Calculated properties

Calculations on Ir(C2H4)2Cp adsorbed on Ir(111) precovered with 1.2 (Cp) per nm² (1.61 nm² cell) with rev-vdW-DF2 yield a longest Ir–C bond in the adsorbed species of 2.30 Å and a largest C-C bond length inside the adsorbate of 1.44 Å.